Computed values

intermetallic TiNiGa (space group P-62m, hexagonal), -1% biaxial strain in the (10-10) plane by r2SCAN+SOC -> density of states within about 0.2 eV of the Fermi level 0.589 states/eV per atom, energy relative to the unstrained cell 2.326 meV/atom, mean in-plane stress, positive in tension -2.891 GPa
In2TeSe (space group P4mm) by OFR2 -> density of states within about 0.2 eV of the Fermi level 0.411 states/eV per atom, mean Fermi velocity 8.788 10⁵ m/s
WAu5 (space group Cmmm) by GGA-PBEsol -> density of states within about 0.2 eV of the Fermi level 0.811 states/eV per atom
intermetallic YPtInAl4 (space group P4/mmm, tetragonal) by r²SCAN -> density of states within about 0.2 eV of the Fermi level 0.349 states/eV per atom
Ni3Si (space group Pm-3m), +4.5% shear strain between [110] and [001] by r2SCAN+rVV10 -> density of states within about 0.2 eV of the Fermi level 0.539 states/eV per atom, mean Fermi velocity 1.608 10⁵ m/s, energy relative to the unstrained cell 10.10 meV/atom, shear stress 6.980 GPa
intermetallic TaNi6Ga (space group P4/mmm, tetragonal) by BEEF-vdW -> density of states within about 0.2 eV of the Fermi level 0.220 states/eV per atom
intermetallic Ta4NiCo (space group I422, tetragonal), +0.5% uniaxial strain along [001] by DFT-LDA -> density of states within about 0.2 eV of the Fermi level 0.931 states/eV per atom, energy relative to the unstrained cell 0.363 meV/atom, uniaxial stress, positive in tension 1.598 GPa
intermetallic MgHfZn (space group I4mm, tetragonal) by r2SCAN+rVV10 -> density of states within about 0.2 eV of the Fermi level 0.557 states/eV per atom, mean Fermi velocity 4.832 10⁵ m/s, Drude plasma energy (mean over directions) 4.467 eV, Drude plasma energy (in the basal plane) 5.112 eV, Drude plasma energy (along c) 2.757 eV, resistivity times mean free path, ρλ (mean over directions) 13.17 10⁻¹⁶ Ω m²
CdZnGe2Bi4 (space group I-4, tetragonal), -4.5% biaxial strain in the (001) plane, other dimensions held by GGA-PBEsol -> density of states within about 0.2 eV of the Fermi level 0.105 states/eV per atom, energy relative to the unstrained cell 41.91 meV/atom, mean in-plane stress, positive in tension -5.077 GPa
Cu3GeS4 (space group I-42m, tetragonal) by DFT-LDA -> density of states within about 0.2 eV of the Fermi level 0.497 states/eV per atom
strontium palladium gallium phosphide (SrPd2GaP) (space group I4mm, tetragonal) by r2SCAN-L -> density of states within about 0.2 eV of the Fermi level 0.567 states/eV per atom
CaPdAgZn (space group R3m) by GGA-PBEsol -> density of states within about 0.2 eV of the Fermi level 0.388 states/eV per atom, mean Fermi velocity 8.200 10⁵ m/s, shear modulus (Hill average) 25.67 GPa, Young's modulus (Hill average) 66.61 GPa, elastic constant C11 126.9 GPa, elastic constant C12 60.03 GPa
Hf2TaSe4Te2 (space group P3m1, trigonal) by v2-sregTM -> density of states within about 0.2 eV of the Fermi level 0.372 states/eV per atom
SnZr2Se3Te3 (space group Cm, monoclinic) by BEEF-vdW -> density of states within about 0.2 eV of the Fermi level 0.270 states/eV per atom
Mg4RhCu (space group P4/mmm) by HSE -> density of states within about 0.2 eV of the Fermi level 0.248 states/eV per atom
InB3Sb2As2 (space group Amm2, orthorhombic), -3% biaxial strain in the (001) plane by r2SCAN+D3(BJ)-ATM -> density of states within about 0.2 eV of the Fermi level 0.182 states/eV per atom, energy relative to the unstrained cell 17.75 meV/atom, mean in-plane stress, positive in tension -5.202 GPa
ZrAg5 (space group P4/mmm) by HSE -> density of states within about 0.2 eV of the Fermi level 0.468 states/eV per atom
intermetallic HfCr5Ga2 (space group P-4m2, tetragonal) by DFT-LDA -> density of states within about 0.2 eV of the Fermi level 0.832 states/eV per atom
TiNbGe2As2 (space group P4mm, tetragonal) by GGA-PBEsol -> density of states within about 0.2 eV of the Fermi level 0.274 states/eV per atom, shear modulus (Hill average) 94.33 GPa, Young's modulus (Hill average) 230.9 GPa, elastic constant C11 256.2 GPa, elastic constant C12 91.91 GPa, elastic constant C13 63.24 GPa
Ta8MnMo (space group P-1), at 2.5 GPa by optB88-vdW -> density of states within about 0.2 eV of the Fermi level 0.912 states/eV per atom
intermetallic VFeRhPt (space group Pmmm, orthorhombic), +1% uniaxial strain along [001] by PBEsol+SOC (remark: doubtful) -> density of states within about 0.2 eV of the Fermi level 0.578 states/eV per atom, largest spin moment on one atom 2.615 μB, largest orbital moment on one atom, in size 0.057 μB
TaMo8 (space group I4/mmm) by v2-sregTM -> density of states within about 0.2 eV of the Fermi level 0.517 states/eV per atom
intermetallic MoPt3Cu2 (space group P4/mmm, tetragonal) by optB88-vdW -> density of states within about 0.2 eV of the Fermi level 0.626 states/eV per atom
intermetallic ZrPtCoZn (space group I-4m2, tetragonal) by GGA-PBEsol -> density of states within about 0.2 eV of the Fermi level 0.449 states/eV per atom, mean Fermi velocity 3.970 10⁵ m/s, spin polarisation near the Fermi level 32.76 %, shear modulus (Hill average) 44.25 GPa, Young's modulus (Hill average) 122.5 GPa, elastic constant C11 203.8 GPa